Computed values

Q: What does MACE-MPA-0 (machine-learned potential) give for Ca₂HgO₃ [P-3m1] (remark: doubtful: the cell is unstable against strain in DFT)?
A: The elastic stiffness constant C11 is 165.1 GPa, the elastic stiffness constant C12 is 93.43 GPa, the elastic stiffness constant C13 is 73.47 GPa, the elastic stiffness constant C33 is 180.5 GPa and the elastic stiffness constant C44 is -39.75 GPa.

Task: estimate the SevenNet-l3i5 (machine-learned potential) result for PdNiSi2 [P4mm] (remark: doubtful: it relaxed to a cell whose proportions differ from the given one's by over 8%).
Answer: elastic stiffness constant C11 167.2 GPa, elastic stiffness constant C12 172.8 GPa, elastic stiffness constant C13 185.6 GPa, elastic stiffness constant C33 357.8 GPa and elastic stiffness constant C44 69.42 GPa

Task: estimate the SevenNet-l3i5 (machine-learned potential) result for GaMnPtRu [R3m].
Answer: elastic stiffness constant C11 116.3 GPa, elastic stiffness constant C12 219.5 GPa, elastic stiffness constant C13 283.7 GPa, elastic stiffness constant C33 39.70 GPa, elastic stiffness constant C44 -27.06 GPa and highest Gamma-point phonon wavenumber of the calculated cell 187.2 1/cm

Q: What does PET-OMat-S (machine-learned potential) give for CTi₂Zr [P6₃/mmc]?
A: The elastic stiffness constant C11 is 159.7 GPa, the elastic stiffness constant C12 is 160.3 GPa, the elastic stiffness constant C13 is 60.58 GPa, the elastic stiffness constant C33 is 155.3 GPa and the elastic stiffness constant C44 is 23.69 GPa.

Task: estimate the PET-OMat-S (machine-learned potential) result for AuMnPd [I4mm] (remark: not the ground state).
Answer: elastic stiffness constant C11 121.7 GPa, elastic stiffness constant C12 136.3 GPa, elastic stiffness constant C13 118.4 GPa, elastic stiffness constant C33 151.9 GPa and elastic stiffness constant C44 66.92 GPa

Q: What does SevenNet-l3i5 (machine-learned potential) give for Co₄FeNi₅ [P4/mmm] (remark: doubtful: the cell is unstable against strain in DFT)?
A: The elastic stiffness constant C11 is 136.7 GPa, the elastic stiffness constant C12 is 237.2 GPa, the elastic stiffness constant C13 is 183.5 GPa, the elastic stiffness constant C33 is 357.4 GPa and the elastic stiffness constant C44 is 140.5 GPa.

Task: estimate the r2SCAN result for CdN₂Si [R-3m] (remark: doubtful: the cell is unstable against strain in DFT).
Answer: elastic stiffness constant C11 102.2 GPa, elastic stiffness constant C12 52.40 GPa, elastic stiffness constant C13 72.92 GPa, elastic stiffness constant C33 262.3 GPa and elastic stiffness constant C44 -25.98 GPa

Task: estimate the EAM (force field) result for CoNi₇ [R-3m].
Answer: elastic stiffness constant C11 193.2 GPa, elastic stiffness constant C12 82.02 GPa, elastic stiffness constant C13 38.93 GPa, elastic stiffness constant C33 236.6 GPa and elastic stiffness constant C44 12.21 GPa

Q: What does PET-MAD-S 1.6 (machine-learned potential) give for GaHfTi₃Zr₃ [P3m1]?
A: The elastic stiffness constant C11 is 105.8 GPa, the elastic stiffness constant C12 is 114.6 GPa, the elastic stiffness constant C13 is 61.00 GPa, the elastic stiffness constant C33 is 158.2 GPa and the elastic stiffness constant C44 is 29.70 GPa.

Q: What does PET-OMat-S (machine-learned potential) give for CdZn [Pm-3m] (remark: doubtful: the cell is unstable against strain in DFT)?
A: The elastic stiffness constant C11 is 22.15 GPa, the elastic stiffness constant C12 is 53.96 GPa and the elastic stiffness constant C44 is -11.27 GPa.

Q: What does PET-OMat-S (machine-learned potential) give for CsVI6 [F-43m]?
A: The elastic stiffness constant C11 is 4.94 GPa, the elastic stiffness constant C12 is 4.38 GPa and the elastic stiffness constant C44 is -4.64 GPa.

Q: What does rigid-ion Morse (force field) give for Li₂O [P4₂/mnm]?
A: The elastic stiffness constant C11 is 73.89 GPa, the elastic stiffness constant C12 is 95.43 GPa, the elastic stiffness constant C13 is 83.08 GPa, the elastic stiffness constant C33 is 222.9 GPa and the elastic stiffness constant C44 is 30.97 GPa.

Task: estimate the PET-MAD-S 1.6 (machine-learned potential) result for HgIn₂Pt₃ [P4/mmm] (remark: doubtful: the cell is unstable against strain in DFT).
Answer: elastic stiffness constant C11 139.4 GPa, elastic stiffness constant C12 141.2 GPa, elastic stiffness constant C13 125.5 GPa, elastic stiffness constant C33 157.6 GPa and elastic stiffness constant C44 40.20 GPa

Task: estimate the r2SCAN result for CdK₂Se₄Si [I-42m] (remark: doubtful: the cell is unstable against strain in DFT).
Answer: elastic stiffness constant C11 33.45 GPa, elastic stiffness constant C12 29.35 GPa, elastic stiffness constant C13 20.66 GPa, elastic stiffness constant C33 64.08 GPa and elastic stiffness constant C44 -20.87 GPa

Task: estimate the HSE06 result for HfP₄Ta₆ [P-6m2] (remark: doubtful: the cell is unstable against strain in DFT).
Answer: elastic stiffness constant C11 -545.5 GPa, elastic stiffness constant C12 1104 GPa, elastic stiffness constant C13 145.0 GPa, elastic stiffness constant C33 332.9 GPa and elastic stiffness constant C44 104.5 GPa

Q: What does MACE-MPA-0 (machine-learned potential) give for CoCuMoRh [F-43m] (remark: not the ground state)?
A: The elastic stiffness constant C11 is 178.2 GPa, the elastic stiffness constant C12 is 244.2 GPa and the elastic stiffness constant C44 is 115.2 GPa.

Task: estimate the PET-OMat-S (machine-learned potential) result for Al₂Zr [P6₂22] (constrained to the ZrSi₂ lattice).
Answer: elastic stiffness constant C11 105.0 GPa, elastic stiffness constant C12 187.4 GPa, elastic stiffness constant C13 102.2 GPa, elastic stiffness constant C33 313.8 GPa and elastic stiffness constant C44 -188.9 GPa

Task: estimate the r2SCAN result for NaScSe2 [P3m1] (remark: doubtful: the cell is unstable against strain in DFT).
Answer: elastic stiffness constant C11 83.61 GPa, elastic stiffness constant C12 26.17 GPa, elastic stiffness constant C13 23.28 GPa, elastic stiffness constant C33 87.21 GPa and elastic stiffness constant C44 -10.44 GPa

Task: estimate the EAM (force field) result for Ag₆MgTa [P4/mmm].
Answer: elastic stiffness constant C11 78.39 GPa, elastic stiffness constant C12 85.23 GPa, elastic stiffness constant C13 75.30 GPa, elastic stiffness constant C33 93.75 GPa and elastic stiffness constant C44 39.70 GPa

Task: estimate the PET-OMat-S (machine-learned potential) result for BiCuNi₈Sn₂ [P3m1].
Answer: elastic stiffness constant C11 224.1 GPa, elastic stiffness constant C12 125.8 GPa, elastic stiffness constant C13 101.5 GPa, elastic stiffness constant C33 228.2 GPa and elastic stiffness constant C44 21.01 GPa

Task: estimate the PET-MAD-S 1.6 (machine-learned potential) result for Hg₂Pb₃Te₅ [R-3m].
Answer: elastic stiffness constant C11 51.82 GPa, elastic stiffness constant C12 41.42 GPa, elastic stiffness constant C13 34.06 GPa, elastic stiffness constant C33 59.70 GPa and elastic stiffness constant C44 4.48 GPa

Task: estimate the PET-OMat-S (machine-learned potential) result for BEuPd₃ [Pm-3m].
Answer: elastic stiffness constant C11 178.2 GPa, elastic stiffness constant C12 85.82 GPa and elastic stiffness constant C44 -2.80 GPa

Task: estimate the SevenNet-l3i5 (machine-learned potential) result for AlAu₆ [R-3].
Answer: elastic stiffness constant C11 168.6 GPa, elastic stiffness constant C12 116.5 GPa, elastic stiffness constant C13 104.0 GPa, elastic stiffness constant C33 105.8 GPa and elastic stiffness constant C44 6.17 GPa

Q: What does PET-OMat-S (machine-learned potential) give for CoRu [P-3m1] (constrained to the CoFe lattice)?
A: The elastic stiffness constant C11 is 540.5 GPa, the elastic stiffness constant C12 is 281.9 GPa, the elastic stiffness constant C13 is 205.5 GPa, the elastic stiffness constant C33 is 644.2 GPa and the elastic stiffness constant C44 is 30.60 GPa.

Task: estimate the PET-OMAD-S (machine-learned potential) result for RuAg [Pm-3m] (remark: doubtful: the cell is unstable against strain in DFT).
Answer: elastic stiffness constant C11 165.3 GPa, elastic stiffness constant C12 211.0 GPa and elastic stiffness constant C44 157.2 GPa

Task: estimate the r2SCAN result for NpP [Fm-3m] (remark: doubtful).
Answer: elastic stiffness constant C11 211.2 GPa, elastic stiffness constant C12 102.0 GPa and elastic stiffness constant C44 -14.68 GPa

Q: What does MACE-MPA-0 (machine-learned potential) give for IrNi₃V₄ [R-3m]?
A: The elastic stiffness constant C11 is 282.6 GPa, the elastic stiffness constant C12 is 172.4 GPa, the elastic stiffness constant C13 is 121.5 GPa, the elastic stiffness constant C33 is 300.5 GPa and the elastic stiffness constant C44 is -20.01 GPa.

Q: What does SevenNet-0 (machine-learned potential) give for CaCuF₆ [R-3]?
A: The elastic stiffness constant C11 is 20.23 GPa, the elastic stiffness constant C12 is -3.04 GPa, the elastic stiffness constant C13 is 15.38 GPa, the elastic stiffness constant C33 is 40.63 GPa and the elastic stiffness constant C44 is 18.50 GPa.

Task: estimate the PET-OMat-S (machine-learned potential) result for AgCuYZn [F-43m] (remark: doubtful: the cell is unstable against strain in DFT).
Answer: elastic stiffness constant C11 86.28 GPa, elastic stiffness constant C12 74.63 GPa and elastic stiffness constant C44 -36.40 GPa

Task: estimate the MACE-MPA-0 (machine-learned potential) result for V2Nb2Ge3 [R-3m].
Answer: elastic stiffness constant C11 72.21 GPa, elastic stiffness constant C12 186.0 GPa, elastic stiffness constant C13 86.98 GPa, elastic stiffness constant C33 137.2 GPa and elastic stiffness constant C44 8.97 GPa

Task: estimate the PET-MAD-S 1.6 (machine-learned potential) result for BiLi₃Te₄ [I4/mmm].
Answer: elastic stiffness constant C11 71.13 GPa, elastic stiffness constant C12 12.33 GPa, elastic stiffness constant C13 12.39 GPa, elastic stiffness constant C33 48.69 GPa and elastic stiffness constant C44 -6.94 GPa

Q: What does PET-OMat-S (machine-learned potential) give for Bi₂Mg₄P₂Pb [P4/mmm]?
A: The elastic stiffness constant C11 is 51.12 GPa, the elastic stiffness constant C12 is 29.23 GPa, the elastic stiffness constant C13 is 21.84 GPa, the elastic stiffness constant C33 is 52.70 GPa and the elastic stiffness constant C44 is -13.81 GPa.